When Zn_6 supported on non-terminated Si(100) with a p(2×2) buckled-dimer structure (most stable structure located, not reacted with the substrate) is calculated with HSE06+D3(BJ)//r²SCAN+rVV10 (remark: the same calculation in r2SCAN+rVV10 missed its lab check), the energy released per atom when isolated adatoms aggregate into the cluster (positive if exothermic) is 0.30 eV, the per-atom atomization energy of the supported cluster, to free atoms and the bare surface is 1.61 eV and the energy cost of dividing into two surface-bound clusters with 4 and 2 atoms is 0.62 eV.

When a 2-atom Fe cluster on TiN(111), with a full layer of F in the places of the next N (lowest form found, unreacted with the surface) is calculated with RPBE (remark: the same calculation in r2SCAN+rVV10 missed its lab check; rests on an intact structure that is metastable against reacting with the surface; a cluster changed between flat and heaped in this method; an idealized termination), the energy released per atom when isolated adatoms aggregate into the cluster (positive if exothermic) is 0.83 eV, the binding energy of one atom to the rest of the adsorbed cluster, relative to an isolated adatom (positive if bound) is 1.66 eV, the formation energy per metal atom (reference: bulk metal) is 3.09 eV and the per-atom atomization energy of the supported cluster, to free atoms and the bare surface is 1.18 eV.

When a 5-atom Fe cluster on monolayer MoTe2 (lowest form found, unreacted with the surface) is calculated with rev-vdW-DF2 (remark: the same calculation in r2SCAN+rVV10 missed its lab check; an atom lies within the surface; includes the cost of raising sunken adatoms to the surface), the energy released per atom when isolated adatoms aggregate into the cluster (positive if exothermic) is -0.77 eV.

When magnesium cluster containing 5 atoms, supported on molybdenum(110) (most stable structure located, not reacted with the substrate) is calculated with r²SCAN+rVV10 (remark: this method missed its lab check), the energy released per atom when isolated adatoms aggregate into the cluster (positive if exothermic) is 0.11 eV, the formation energy per metal atom (reference: bulk metal) is -0.61 eV, the per-atom atomization energy of the supported cluster, to free atoms and the bare surface is 2.43 eV and the energy cost of dividing into two surface-bound clusters with 3 and 2 atoms is 0.27 eV.